Relaxed structures from a DFT study of these cases:
- an O dangling bond (backed by two Hf) with added H near the interface of amorphous HfO2 on monolayer WS2
- an O dangling bond (backed by two Hf) near the interface of amorphous HfO2 on monolayer WS2

They can include metastable forms and reference structures, such as a clean host or a free molecule. Learned potentials proposed many of the starting structures, and made any amorphous part.

A periodic cell (H7Hf46O96S32W16, charge -1), relaxed in r2SCAN+rVV10:
197
Lattice="12.6808 0 0 0 10.9819 0 0 0 19.6542" pbc="T T T"
S 1.392 1.357 1.508
S 4.542 1.36 1.507
S 7.712 1.357 1.477
S 10.911 1.362 1.507
S 2.968 4.098 1.527
S 6.125 4.098 1.484
S 9.322 4.086 1.485
S 12.499 4.092 1.497
S 1.401 6.846 1.492
S 7.714 6.843 1.462
S 10.908 6.835 1.46
S 4.542 6.856 1.498
S 2.983 9.605 1.496
S 6.133 9.599 1.502
S 9.323 9.616 1.487
S 12.506 9.603 1.468
W 9.303 0.452 3.047
W 7.721 3.19 3.038
W 6.138 5.936 3.041
W 9.307 5.934 3.024
W 12.491 5.931 3.047
W 1.396 8.676 3.049
W 7.723 8.672 3.034
W 10.919 8.671 3.017
W 2.968 0.442 3.08
W 6.136 0.443 3.062
W 12.489 0.431 3.064
W 1.387 3.181 3.087
W 4.559 3.187 3.076
W 10.906 3.194 3.066
W 2.977 5.936 3.075
W 4.559 8.678 3.067
S 1.369 1.34 4.637
S 4.558 1.355 4.642
S 7.72 1.367 4.615
S 10.878 1.351 4.622
S 6.155 4.114 4.615
S 9.303 4.115 4.607
S 12.481 4.12 4.632
S 4.573 6.847 4.629
S 7.731 6.849 4.595
S 10.884 6.845 4.58
S 1.387 6.851 4.626
S 2.97 9.583 4.632
S 6.155 9.588 4.627
S 9.323 9.569 4.564
S 12.489 9.569 4.598
S 2.982 4.106 4.651
H 9.014 10.09 6.705
H 11.211 7.432 7.025
O 2.461 2.034 7.249
H 8.998 3.409 7.181
O 11.869 10.646 7.289
O 12.036 2.569 7.355
H 6.272 5.429 7.437
O 12.097 7.507 7.4
O 9.12 10.782 7.368
Hf 10.698 1.188 7.575
O 1.562 4.762 7.632
O 6.688 6.301 7.558
O 3.612 6.623 7.628
O 5.3 3.875 7.8
O 4.279 9.785 7.837
O 8.918 2.806 7.94
O 1.878 9.769 7.99
Hf 3.072 0.513 8.345
O 5.14 1.088 8.28
Hf 3.568 4.732 8.283
Hf 1.017 2.851 8.369
O 10.984 4.973 8.372
Hf 12.625 9.279 8.445
O 7.54 8.967 8.498
Hf 0.073 5.814 8.598
Hf 6.563 2.589 8.682
Hf 3.23 8.209 8.661
Hf 5.951 10.198 8.868
O 1.271 7.503 9.084
O 7.47 0.674 9.264
O 1.011 1.11 9.327
Hf 7.176 7.029 9.28
O 9.09 6.432 9.449
O 10.672 8.848 9.441
Hf 9.064 10.058 9.438
O 10.441 0.72 9.469
O 2.954 3.204 9.597
O 7.441 4.412 9.576
Hf 9.573 4.397 9.647
O 5.269 8.079 9.589
O 0.573 4.259 9.941
O 3.662 5.573 10.156
O 3.142 0.174 10.343
O 0.426 9.692 10.394
O 5.917 2.539 10.54
O 12.148 6.546 10.468
O 11.093 3.195 10.615
O 3.032 8.286 10.792
O 5.772 10.552 10.801
O 8.406 8.539 10.881
O 8.524 2.657 11.019
Hf 10.177 7.356 10.983
O 6.48 6.228 11.111
Hf 1.14 0.525 11.227
Hf 0.855 7.917 11.215
Hf 4.597 6.961 11.333
O 8.843 10.934 11.339
Hf 10.273 1.573 11.357
O 10.22 5.34 11.413
Hf 7.065 1.069 11.46
Hf 2.894 4.018 11.455
Hf 6.812 4.167 11.584
Hf 12.165 4.683 11.678
Hf 4.014 10.174 11.884
O 1.478 5.47 11.986
O 1.765 2.313 12.115
O 12.013 0.764 12.229
O 11.608 8.266 12.159
O 4.84 4.278 12.264
O 5.212 8.59 12.525
O 2.057 10.258 12.528
Hf 8.22 9.29 12.805
O 4.552 0.634 13.035
O 9.254 7.398 13.025
O 6.831 2.458 13.059
O 8.17 4.695 13.053
O 3.714 6.565 13.141
O 1.478 7.905 13.074
O 7.126 10.892 13.215
O 9.776 1.722 13.331
O 12.289 3.59 13.403
O 9.919 9.84 13.553
O 2.753 4.048 13.7
O 12.158 6.159 13.667
Hf 1.79 6.096 14.033
Hf 11.032 7.949 14.101
Hf 11.139 0.378 14.174
Hf 1.313 2.61 14.177
O 5.997 5.963 14.175
Hf 8.497 3.064 14.334
Hf 8.019 6.295 14.444
Hf 4.984 7.738 14.387
O 7.156 8.325 14.435
Hf 1.581 9.47 14.424
Hf 5.876 0.896 14.482
Hf 4.619 4.477 14.468
O 12.222 9.605 14.581
O 1.699 0.564 14.7
O 3.534 9.115 14.865
O 4.715 2.472 15.113
Hf 11.548 4.802 15.203
O 9.97 6.181 15.164
O 12.419 1.776 15.38
O 0.931 4.6 15.361
O 1.353 7.547 15.416
O 10.165 3.292 15.496
O 7.771 4.557 15.549
O 3.481 5.899 15.48
O 7.487 1.815 15.568
O 5.689 10.303 15.682
O 10.156 0.559 15.851
O 9.904 8.734 15.911
O 2.242 2.622 16.137
O 11.953 6.593 16.409
O 5.223 7.818 16.416
O 5.263 4.442 16.526
O 7.823 6.954 16.507
Hf 7.041 8.914 16.662
O 1.607 9.695 16.675
Hf 1.26 0.748 16.754
Hf 3.857 9.524 16.888
Hf 11.204 2.121 17.073
Hf 4.216 2.492 17.096
Hf 10.132 7.123 17.135
O 11.809 4.122 17.191
O 8.055 10.559 17.206
O 3.306 0.553 17.331
Hf 1.222 4.034 17.335
Hf 0.809 7.732 17.288
Hf 7.114 5.133 17.429
Hf 10.226 10.199 17.391
O 12.04 0.151 17.458
Hf 7.721 1.605 17.54
Hf 3.918 6.02 17.527
O 3.037 7.932 17.832
O 5.768 1.563 17.932
O 1.554 5.949 17.937
O 0.529 2.251 18.046
O 11.561 8.471 17.981
O 3.248 4.027 18.065
O 9.72 1.33 18.229
O 7.756 3.466 18.217
O 5.594 9.569 18.162
O 9.148 5.674 18.264
O 8.893 8.521 18.273
H 5.755 10.5 18.404
O 5.64 6.013 18.499
H 9.516 4.86 18.627
H 8.732 8.301 19.196

A periodic cell (H7Hf46O96S32W16, charge +2, net moment 1 μB), relaxed in r2SCAN+rVV10:
197
Lattice="12.6808 0 0 0 10.9819 0 0 0 19.6542" pbc="T T T"
S 1.504 1.303 1.507
S 4.653 1.306 1.52
S 7.821 1.308 1.483
S 11.016 1.309 1.5
S 3.084 4.045 1.538
S 6.236 4.048 1.495
S 9.426 4.039 1.485
S 12.612 4.042 1.496
S 1.513 6.791 1.507
S 4.662 6.801 1.51
S 7.823 6.794 1.477
S 11.018 6.788 1.467
S 3.093 9.547 1.515
S 6.245 9.545 1.515
S 12.617 9.543 1.478
S 9.437 9.56 1.495
W 9.414 0.402 3.039
W 7.83 3.141 3.037
W 9.417 5.883 3.023
W 12.595 5.877 3.048
W 7.835 8.625 3.043
W 11.029 8.621 3.024
W 3.075 0.391 3.086
W 6.247 0.391 3.066
W 12.594 0.38 3.057
W 1.497 3.125 3.085
W 4.67 3.134 3.083
W 11.012 3.143 3.052
W 3.091 5.882 3.082
W 6.251 5.882 3.052
W 1.504 8.618 3.06
W 4.669 8.623 3.076
S 1.477 1.292 4.622
S 4.67 1.302 4.64
S 7.837 1.318 4.606
S 10.987 1.305 4.604
S 3.088 4.049 4.647
S 6.27 4.058 4.618
S 9.419 4.063 4.597
S 12.584 4.059 4.617
S 1.493 6.79 4.625
S 4.686 6.792 4.631
S 7.847 6.798 4.599
S 10.995 6.792 4.576
S 3.081 9.528 4.632
S 6.269 9.538 4.628
S 9.438 9.529 4.568
S 12.594 9.525 4.597
H 9.039 10.082 6.74
O 2.391 1.972 7.17
H 9.02 3.417 7.197
H 11.107 7.393 7.19
O 12.024 2.559 7.299
O 11.83 10.623 7.267
H 6.274 5.446 7.426
O 12.043 7.48 7.411
O 9.088 10.816 7.361
O 6.662 6.334 7.532
O 3.573 6.661 7.533
Hf 10.688 1.184 7.611
O 1.534 4.759 7.601
O 5.281 3.891 7.735
O 8.922 2.806 7.946
O 4.248 9.779 7.851
O 1.85 9.749 7.983
Hf 3.557 4.776 8.213
Hf 3.03 0.491 8.338
O 5.096 1.095 8.266
Hf 1.004 2.842 8.324
O 10.997 4.948 8.397
Hf 12.596 9.266 8.448
O 7.498 8.996 8.499
Hf 0.067 5.816 8.606
Hf 6.511 2.6 8.673
Hf 3.215 8.187 8.68
Hf 5.909 10.218 8.889
O 1.248 7.497 9.086
O 7.432 0.702 9.269
O 0.98 1.116 9.305
Hf 7.134 7.061 9.27
O 9.053 6.435 9.43
O 10.624 8.852 9.422
Hf 9.028 10.075 9.45
O 10.437 0.716 9.494
O 2.956 3.196 9.485
O 7.399 4.417 9.554
Hf 9.534 4.405 9.647
O 5.221 8.065 9.607
O 0.667 4.254 10.005
O 3.57 5.626 10.067
O 3.097 0.156 10.335
O 0.384 9.68 10.389
O 5.869 2.569 10.534
O 12.095 6.545 10.45
O 11.085 3.213 10.601
O 2.997 8.261 10.84
O 5.729 10.592 10.821
O 8.37 8.563 10.877
O 8.5 2.696 11.033
Hf 10.128 7.368 10.971
O 6.457 6.253 11.101
Hf 1.086 0.509 11.212
Hf 0.822 7.894 11.226
Hf 2.69 4.045 11.314
O 8.805 10.961 11.347
Hf 10.248 1.601 11.368
O 10.161 5.347 11.421
Hf 4.543 6.89 11.377
Hf 7.033 1.104 11.457
Hf 6.762 4.203 11.553
Hf 12.103 4.71 11.681
Hf 3.968 10.159 11.878
O 1.417 5.587 11.961
O 1.686 2.33 12.062
O 11.972 0.772 12.245
O 4.747 4.462 12.174
O 11.558 8.264 12.153
O 5.196 8.58 12.497
O 2.013 10.27 12.524
Hf 8.18 9.323 12.802
O 6.739 2.498 13.048
O 9.192 7.422 13.029
O 4.452 0.611 13.095
O 8.088 4.722 13.066
O 1.405 7.932 13.098
O 7.073 10.929 13.223
O 9.731 1.734 13.337
O 3.681 6.61 13.266
O 12.226 3.606 13.386
O 2.672 4.074 13.597
O 9.88 9.859 13.558
O 12.11 6.17 13.668
Hf 1.713 6.114 14.034
Hf 1.256 2.627 14.144
Hf 10.985 7.97 14.094
Hf 11.104 0.387 14.185
O 5.937 6.004 14.249
Hf 8.45 3.066 14.311
Hf 4.527 4.53 14.335
Hf 7.977 6.317 14.444
Hf 4.996 7.838 14.389
Hf 1.544 9.494 14.42
Hf 5.812 0.922 14.474
O 7.13 8.36 14.468
O 12.182 9.611 14.603
O 1.636 0.59 14.684
O 3.502 9.157 14.871
O 4.741 2.619 15.139
Hf 11.488 4.816 15.197
O 9.921 6.207 15.173
O 0.866 4.596 15.331
O 12.374 1.814 15.384
O 1.386 7.558 15.442
O 10.109 3.31 15.495
O 7.443 1.83 15.554
O 7.754 4.566 15.563
O 3.368 5.713 15.56
O 5.647 10.312 15.69
O 10.108 0.596 15.862
O 9.86 8.766 15.925
O 2.217 2.644 16.109
O 11.925 6.647 16.383
O 7.791 6.967 16.545
O 5.141 7.817 16.451
Hf 1.221 0.78 16.736
O 5.341 4.402 16.711
Hf 7.005 8.93 16.682
O 1.578 9.727 16.676
Hf 3.815 9.567 16.891
Hf 11.158 2.146 17.07
Hf 4.171 2.531 17.121
Hf 10.108 7.165 17.13
O 11.76 4.157 17.191
O 8.016 10.567 17.207
O 3.283 0.589 17.328
Hf 1.181 4.048 17.299
Hf 0.756 7.785 17.28
O 12.015 0.175 17.445
Hf 7.215 5.103 17.425
Hf 10.198 10.232 17.404
Hf 7.697 1.599 17.516
Hf 3.734 6.104 17.497
O 1.531 5.984 17.913
O 2.974 7.992 17.901
O 5.755 1.612 17.951
O 0.494 2.282 18.038
O 11.53 8.498 18.005
O 3.178 4.047 18.076
O 7.879 3.452 18.217
O 5.554 9.595 18.186
O 9.703 1.287 18.258
O 9.177 5.715 18.322
O 8.858 8.549 18.298
O 5.529 5.818 18.445
H 5.722 10.53 18.41
H 9.596 4.893 18.606
H 8.721 8.271 19.208

A periodic cell (H7Hf46O96S32W16, charge +3), relaxed in r2SCAN+rVV10:
197
Lattice="12.6808 0 0 0 10.9819 0 0 0 19.6542" pbc="T T T"
S 1.571 1.223 1.517
S 4.721 1.229 1.538
S 7.886 1.23 1.498
S 11.081 1.23 1.51
S 0 3.967 1.504
S 3.155 3.968 1.55
S 6.304 3.971 1.513
S 9.494 3.966 1.494
S 1.582 6.715 1.52
S 4.73 6.725 1.522
S 7.891 6.722 1.495
S 11.085 6.716 1.484
S 0.002 9.464 1.496
S 3.16 9.47 1.531
S 6.315 9.468 1.534
S 9.504 9.48 1.523
W 7.9 3.065 3.05
W 9.485 5.807 3.037
W 11.097 8.545 3.047
W 3.141 0.313 3.101
W 6.314 0.315 3.084
W 9.48 0.327 3.055
W 12.658 0.304 3.069
W 1.565 3.047 3.093
W 4.737 3.057 3.099
W 11.08 3.068 3.058
W 3.157 5.804 3.094
W 6.321 5.804 3.07
W 12.662 5.8 3.059
W 1.572 8.541 3.076
W 4.736 8.547 3.092
W 7.902 8.549 3.067
S 1.542 1.217 4.628
S 7.904 1.245 4.62
S 11.053 1.236 4.612
S 6.34 3.98 4.633
S 9.49 3.986 4.608
S 12.652 3.981 4.623
S 1.56 6.711 4.636
S 4.752 6.713 4.642
S 7.916 6.718 4.617
S 11.064 6.711 4.591
S 3.148 9.451 4.647
S 6.333 9.463 4.647
S 9.506 9.457 4.593
S 12.663 9.453 4.615
S 4.735 1.226 4.656
S 3.153 3.973 4.658
H 8.994 10.098 6.749
O 2.349 1.968 7.143
H 8.978 3.422 7.182
H 11.071 7.413 7.181
O 11.982 2.579 7.287
O 11.799 10.646 7.27
H 6.249 5.467 7.412
O 12.006 7.502 7.407
O 9.054 10.834 7.366
O 6.623 6.36 7.522
O 3.538 6.7 7.495
Hf 10.651 1.201 7.609
O 1.499 4.78 7.581
O 5.257 3.921 7.72
O 8.887 2.826 7.944
O 4.217 9.807 7.863
O 1.819 9.77 7.987
Hf 3.53 4.817 8.17
Hf 2.995 0.513 8.343
O 5.061 1.122 8.277
Hf 0.975 2.856 8.283
O 10.975 4.969 8.373
Hf 12.561 9.286 8.442
O 7.458 9.032 8.506
Hf 0.038 5.843 8.583
Hf 6.474 2.622 8.663
Hf 3.181 8.208 8.671
Hf 5.871 10.249 8.908
O 1.218 7.514 9.077
O 7.396 0.73 9.284
O 0.959 1.144 9.296
Hf 7.105 7.093 9.25
O 2.927 3.218 9.431
O 9.025 6.47 9.405
O 10.585 8.884 9.421
O 10.396 0.749 9.499
O 7.38 4.44 9.538
Hf 8.99 10.11 9.456
Hf 9.509 4.439 9.615
O 5.188 8.084 9.604
O 0.654 4.269 10.005
O 3.512 5.669 10.022
O 3.071 0.178 10.347
O 12.048 6.566 10.425
O 0.347 9.695 10.384
O 5.849 2.605 10.532
O 11.046 3.247 10.586
O 2.965 8.286 10.837
O 5.697 10.622 10.847
O 8.337 8.598 10.884
Hf 10.088 7.402 10.955
O 8.461 2.735 11.066
O 6.438 6.282 11.086
Hf 1.049 0.517 11.196
Hf 2.581 4.069 11.228
Hf 0.791 7.902 11.212
Hf 4.51 6.906 11.344
O 8.763 0.014 11.362
Hf 10.215 1.635 11.369
O 10.108 5.379 11.406
Hf 6.995 1.141 11.468
Hf 6.763 4.239 11.526
Hf 12.047 4.747 11.668
O 1.363 5.643 11.93
Hf 3.939 10.194 11.903
O 1.629 2.348 12.029
O 4.715 4.508 12.085
O 11.522 8.278 12.143
O 11.934 0.798 12.245
O 5.152 8.587 12.505
O 1.983 10.291 12.521
Hf 8.141 9.358 12.806
O 9.139 7.452 13.041
O 4.396 0.661 13.142
O 6.67 2.546 13.069
O 8.06 4.748 13.095
O 1.371 7.952 13.089
O 9.697 1.755 13.344
O 3.651 6.597 13.253
O 7.027 10.968 13.253
O 12.174 3.631 13.366
O 2.614 4.088 13.525
O 9.85 9.881 13.549
O 12.075 6.188 13.644
Hf 1.672 6.127 14.004
Hf 1.203 2.643 14.108
Hf 10.955 7.992 14.08
Hf 11.077 0.399 14.18
Hf 4.485 4.533 14.158
Hf 8.428 3.079 14.309
O 5.909 5.993 14.26
Hf 4.957 7.824 14.385
Hf 1.528 9.511 14.404
Hf 5.779 0.981 14.493
Hf 7.95 6.342 14.456
O 7.08 8.374 14.491
O 12.164 9.62 14.596
O 1.584 0.61 14.66
O 3.501 9.188 14.859
Hf 11.459 4.839 15.175
O 9.894 6.228 15.177
O 4.807 2.804 15.263
O 0.838 4.609 15.297
O 12.335 1.853 15.371
O 1.441 7.568 15.43
O 10.075 3.346 15.492
O 3.39 5.652 15.542
O 7.432 1.848 15.565
O 7.718 4.582 15.605
O 5.616 10.374 15.728
O 10.076 0.634 15.855
O 9.843 8.803 15.91
O 2.188 2.652 16.075
O 11.935 6.707 16.318
O 5.107 7.808 16.463
O 7.808 6.998 16.587
Hf 1.183 0.807 16.706
Hf 6.982 8.952 16.675
O 1.577 9.759 16.652
Hf 3.803 9.597 16.879
Hf 11.123 2.175 17.061
Hf 10.148 7.23 17.117
Hf 4.111 2.52 17.163
O 11.732 4.2 17.176
O 5.398 4.693 17.158
O 7.991 10.573 17.203
O 3.264 0.625 17.335
Hf 1.15 4.056 17.262
Hf 0.758 7.832 17.25
O 12.005 0.197 17.406
Hf 3.649 6.133 17.448
Hf 10.189 10.269 17.402
Hf 7.689 1.591 17.52
Hf 7.437 5.115 17.473
O 1.532 6.008 17.846
O 2.947 8.026 17.892
O 5.756 1.712 17.972
O 0.458 2.307 18.012
O 11.557 8.536 17.983
O 3.126 4.056 18.061
O 8.044 3.433 18.19
O 5.536 9.564 18.197
O 9.706 1.251 18.264
O 9.321 5.741 18.343
O 8.902 8.587 18.311
O 5.496 5.541 18.411
H 5.723 10.469 18.497
H 9.832 4.959 18.592
H 8.822 8.367 19.243

A periodic cell (H7Hf46O96S32W16, net moment 1 μB), relaxed in r2SCAN+rVV10:
197
Lattice="12.6808 0 0 0 10.9819 0 0 0 19.6542" pbc="T T T"
S 1.452 1.347 1.502
S 4.601 1.349 1.508
S 7.769 1.35 1.473
S 10.967 1.353 1.494
S 3.03 4.088 1.529
S 6.183 4.093 1.484
S 9.376 4.08 1.478
S 12.559 4.084 1.49
S 1.461 6.835 1.494
S 4.606 6.844 1.504
S 7.77 6.834 1.464
S 10.965 6.828 1.455
S 3.042 9.592 1.5
S 6.192 9.588 1.502
S 9.383 9.606 1.48
S 12.565 9.591 1.463
W 9.363 0.444 3.035
W 7.778 3.183 3.032
W 6.197 5.927 3.043
W 9.365 5.926 3.016
W 12.546 5.922 3.04
W 1.451 8.665 3.047
W 7.783 8.665 3.03
W 10.977 8.663 3.011
W 3.024 0.432 3.077
W 6.195 0.433 3.058
W 12.544 0.423 3.052
W 1.444 3.17 3.08
W 4.618 3.177 3.074
W 10.961 3.185 3.052
W 3.038 5.926 3.075
W 4.619 8.665 3.066
S 1.425 1.332 4.625
S 4.617 1.345 4.635
S 10.937 1.345 4.606
S 7.783 1.359 4.604
S 3.037 4.093 4.644
S 6.215 4.103 4.612
S 9.365 4.106 4.595
S 12.535 4.106 4.619
S 1.441 6.838 4.619
S 4.632 6.837 4.63
S 7.794 6.841 4.591
S 10.943 6.837 4.57
S 3.028 9.572 4.625
S 6.217 9.58 4.621
S 9.386 9.567 4.557
S 12.544 9.564 4.589
H 9.04 10.083 6.721
H 11.134 7.425 7.124
O 2.436 2.02 7.225
H 9.012 3.415 7.193
O 12.027 2.566 7.329
O 11.842 10.635 7.269
H 6.264 5.434 7.44
O 12.056 7.503 7.399
O 9.101 10.8 7.361
O 6.683 6.308 7.543
Hf 10.69 1.188 7.599
O 1.548 4.764 7.618
O 3.595 6.632 7.603
O 5.284 3.88 7.784
O 4.262 9.786 7.832
O 8.919 2.799 7.939
O 1.86 9.768 7.976
Hf 3.052 0.51 8.341
O 5.12 1.09 8.272
Hf 3.555 4.742 8.277
Hf 1.004 2.852 8.359
O 10.967 4.973 8.368
Hf 12.606 9.278 8.443
O 7.524 8.973 8.495
Hf 0.058 5.812 8.6
Hf 6.541 2.592 8.684
Hf 3.215 8.208 8.659
Hf 5.933 10.202 8.869
O 1.252 7.506 9.072
O 7.453 0.68 9.262
O 0.989 1.112 9.317
Hf 7.159 7.035 9.276
O 9.071 6.434 9.447
O 10.65 8.848 9.432
Hf 9.045 10.06 9.445
O 10.441 0.711 9.483
O 2.937 3.204 9.576
O 7.423 4.41 9.568
Hf 9.556 4.4 9.65
O 5.25 8.079 9.586
O 0.56 4.259 9.934
O 3.638 5.58 10.143
O 3.119 0.173 10.337
O 0.405 9.693 10.388
O 5.893 2.544 10.539
O 12.132 6.548 10.466
O 11.077 3.195 10.612
O 3.013 8.283 10.793
O 5.751 10.561 10.8
O 8.388 8.544 10.879
O 8.506 2.663 11.022
Hf 10.158 7.357 10.983
O 6.463 6.232 11.104
Hf 1.116 0.526 11.223
Hf 0.838 7.919 11.214
Hf 4.577 6.955 11.339
O 8.824 10.939 11.341
Hf 10.255 1.579 11.367
Hf 2.869 4.016 11.445
O 10.202 5.341 11.414
Hf 7.046 1.075 11.462
Hf 6.791 4.174 11.582
Hf 12.148 4.684 11.677
Hf 3.993 10.174 11.88
O 1.462 5.473 11.981
O 1.743 2.317 12.105
O 11.994 0.765 12.237
O 11.588 8.27 12.157
O 4.816 4.303 12.254
O 5.196 8.593 12.519
O 2.034 10.26 12.523
Hf 8.201 9.295 12.807
O 4.524 0.631 13.039
O 9.233 7.402 13.025
O 6.805 2.465 13.058
O 8.145 4.701 13.056
O 1.454 7.907 13.074
O 3.697 6.576 13.156
O 7.103 10.896 13.214
O 9.756 1.725 13.337
O 12.268 3.59 13.401
O 9.899 9.844 13.559
O 2.734 4.048 13.692
O 12.138 6.159 13.665
Hf 1.769 6.098 14.032
Hf 11.014 7.952 14.099
Hf 11.12 0.38 14.181
Hf 1.295 2.612 14.174
O 5.974 5.971 14.185
Hf 8.475 3.069 14.334
Hf 7.999 6.299 14.447
Hf 4.973 7.755 14.387
O 7.139 8.332 14.441
Hf 1.562 9.473 14.422
Hf 5.851 0.899 14.48
Hf 4.596 4.485 14.468
O 12.203 9.607 14.587
O 1.679 0.567 14.701
O 3.515 9.12 14.868
O 4.701 2.482 15.117
Hf 11.527 4.805 15.202
O 9.95 6.187 15.167
O 12.401 1.779 15.386
O 0.909 4.598 15.357
O 1.339 7.55 15.417
O 10.143 3.296 15.5
O 3.445 5.88 15.493
O 7.466 1.817 15.565
O 7.754 4.56 15.556
O 5.671 10.306 15.687
O 10.135 0.565 15.862
O 9.886 8.741 15.921
O 2.226 2.626 16.138
O 11.935 6.598 16.409
O 5.2 7.82 16.425
O 5.245 4.45 16.536
O 7.8 6.958 16.515
Hf 7.02 8.92 16.667
O 1.589 9.698 16.679
Hf 1.242 0.751 16.755
Hf 3.835 9.526 16.892
Hf 11.186 2.126 17.076
Hf 4.197 2.495 17.098
Hf 10.112 7.125 17.134
O 11.79 4.127 17.195
O 8.037 10.564 17.223
O 3.289 0.558 17.339
Hf 1.203 4.037 17.33
Hf 0.79 7.736 17.285
Hf 7.091 5.136 17.432
Hf 10.209 10.202 17.397
O 12.022 0.155 17.469
Hf 7.706 1.611 17.533
Hf 3.889 6.023 17.528
O 3.017 7.937 17.85
O 5.755 1.57 17.942
O 1.538 5.951 17.944
O 11.544 8.47 17.994
O 0.515 2.256 18.054
O 3.227 4.025 18.078
O 9.703 1.339 18.244
O 7.741 3.473 18.227
O 5.571 9.586 18.174
O 9.132 5.683 18.283
O 8.873 8.521 18.284
H 5.732 10.526 18.382
O 5.612 6.006 18.522
H 9.504 4.848 18.589
H 8.702 8.258 19.194

A periodic cell (H7Hf46O96S32W16, charge +1), relaxed in r2SCAN+rVV10:
197
Lattice="12.6808 0 0 0 10.9819 0 0 0 19.6542" pbc="T T T"
S 1.549 1.209 1.495
S 4.7 1.213 1.509
S 7.864 1.21 1.474
S 11.063 1.215 1.494
S 3.133 3.95 1.521
S 9.48 3.948 1.474
S 6.285 3.951 1.488
S 12.66 3.953 1.481
S 1.559 6.705 1.486
S 4.708 6.711 1.489
S 7.87 6.705 1.47
S 11.068 6.699 1.462
S 3.14 9.46 1.494
S 6.299 9.454 1.51
S 9.484 9.466 1.505
S 12.661 9.454 1.47
W 9.459 0.311 3.044
W 7.883 3.046 3.032
W 11.064 3.052 3.048
W 6.299 5.788 3.045
W 9.467 5.79 3.021
W 12.651 5.787 3.039
W 1.554 8.532 3.048
W 7.882 8.529 3.049
W 11.079 8.528 3.03
W 3.123 0.295 3.073
W 6.292 0.299 3.066
W 12.642 0.288 3.052
W 1.545 3.036 3.072
W 4.717 3.041 3.077
W 3.135 5.79 3.064
W 4.718 8.534 3.063
S 1.52 1.196 4.618
S 4.709 1.21 4.642
S 7.877 1.23 4.611
S 11.033 1.219 4.609
S 3.133 3.965 4.644
S 6.317 3.964 4.616
S 9.468 3.968 4.598
S 12.64 3.972 4.615
S 1.544 6.705 4.619
S 4.727 6.701 4.62
S 7.893 6.698 4.601
S 11.047 6.694 4.579
S 3.128 9.438 4.63
S 6.307 9.445 4.632
S 9.484 9.435 4.582
S 12.651 9.434 4.603
H 8.936 10.105 6.714
H 11.213 7.434 6.979
O 2.368 1.992 7.197
H 8.924 3.423 7.16
O 11.971 2.594 7.346
O 11.829 10.668 7.307
H 6.239 5.478 7.398
O 12.074 7.516 7.408
O 9.065 10.8 7.369
O 3.548 6.698 7.546
Hf 10.647 1.202 7.552
O 1.504 4.784 7.619
O 6.605 6.366 7.557
O 5.263 3.925 7.754
O 8.851 2.853 7.946
O 4.228 9.812 7.883
O 1.833 9.776 8.023
Hf 3.533 4.814 8.187
O 5.073 1.129 8.3
Hf 0.981 2.858 8.3
Hf 3.007 0.525 8.354
O 10.985 4.98 8.393
O 7.46 9.029 8.52
Hf 12.577 9.297 8.451
Hf 0.045 5.856 8.585
Hf 6.487 2.632 8.662
Hf 3.191 8.217 8.691
Hf 5.88 10.255 8.915
O 1.232 7.514 9.114
O 7.405 0.729 9.288
O 0.978 1.15 9.323
Hf 7.107 7.092 9.266
O 9.032 6.473 9.412
O 10.601 8.892 9.438
Hf 9.002 10.113 9.44
O 10.37 0.777 9.465
O 2.943 3.233 9.476
Hf 9.513 4.442 9.613
O 7.382 4.46 9.559
O 5.196 8.09 9.631
O 0.665 4.273 10.039
O 3.52 5.673 10.055
O 3.088 0.189 10.367
O 12.051 6.572 10.433
O 0.359 9.701 10.403
O 5.867 2.607 10.54
O 11.053 3.257 10.595
O 2.978 8.301 10.86
O 8.345 8.6 10.888
O 5.711 10.624 10.859
Hf 10.095 7.408 10.954
O 8.473 2.737 11.056
O 6.446 6.289 11.113
Hf 1.068 0.522 11.21
Hf 2.579 4.083 11.244
Hf 0.797 7.904 11.225
Hf 10.225 1.634 11.345
O 8.774 0.013 11.357
O 10.111 5.385 11.413
Hf 4.519 6.915 11.356
Hf 7.012 1.143 11.466
Hf 6.77 4.24 11.537
Hf 12.05 4.755 11.672
Hf 3.95 10.197 11.913
O 1.358 5.664 11.95
O 1.642 2.348 12.057
O 4.731 4.498 12.114
O 11.529 8.278 12.15
O 11.939 0.805 12.232
O 5.167 8.597 12.524
O 1.999 10.299 12.54
Hf 8.144 9.359 12.804
O 9.145 7.455 13.044
O 6.692 2.541 13.071
O 8.072 4.748 13.099
O 1.386 7.965 13.101
O 4.406 0.662 13.157
O 9.704 1.763 13.328
O 3.658 6.605 13.258
O 7.04 10.971 13.256
O 12.186 3.649 13.375
O 2.614 4.107 13.543
O 9.853 9.888 13.54
O 12.086 6.208 13.676
Hf 1.672 6.14 14.02
Hf 1.209 2.653 14.121
Hf 10.95 8.002 14.085
Hf 11.081 0.411 14.168
Hf 4.486 4.547 14.174
Hf 8.437 3.079 14.315
O 5.917 5.998 14.267
Hf 4.964 7.827 14.399
Hf 1.528 9.518 14.419
Hf 5.794 0.981 14.501
Hf 7.959 6.343 14.462
O 7.091 8.374 14.495
O 12.165 9.633 14.586
O 1.595 0.615 14.669
O 3.496 9.175 14.876
Hf 11.466 4.847 15.195
O 9.906 6.236 15.181
O 4.809 2.807 15.256
O 0.846 4.618 15.314
O 12.339 1.856 15.362
O 1.401 7.58 15.442
O 10.087 3.348 15.486
O 3.392 5.688 15.546
O 7.44 1.854 15.573
O 7.731 4.586 15.602
O 5.616 10.368 15.72
O 10.082 0.634 15.836
O 9.854 8.795 15.894
O 2.189 2.659 16.079
O 11.938 6.674 16.379
O 5.123 7.809 16.468
O 7.816 6.992 16.583
Hf 1.189 0.811 16.713
Hf 6.994 8.944 16.684
O 1.578 9.764 16.663
Hf 3.813 9.602 16.889
Hf 11.124 2.17 17.062
O 5.404 4.681 17.126
Hf 10.149 7.234 17.133
Hf 4.119 2.527 17.163
O 11.737 4.185 17.18
O 7.997 10.578 17.161
O 3.273 0.628 17.325
Hf 1.151 4.057 17.278
Hf 0.757 7.834 17.276
O 12.007 0.199 17.386
Hf 10.19 10.272 17.391
Hf 7.689 1.584 17.536
Hf 7.444 5.111 17.478
Hf 3.651 6.133 17.463
O 1.539 6.008 17.849
O 2.948 8.026 17.876
O 5.755 1.724 17.958
O 0.462 2.299 18.007
O 3.134 4.066 18.046
O 11.546 8.558 17.969
O 9.708 1.24 18.243
O 8.072 3.427 18.155
O 5.547 9.542 18.189
O 9.319 5.739 18.328
O 8.882 8.598 18.284
O 5.503 5.525 18.385
H 5.733 10.406 18.588
H 9.808 4.989 18.691
H 8.805 8.475 19.237
